TiP2 in Pnma; DFT-PBEsol; volume: 13.7 Å³/atom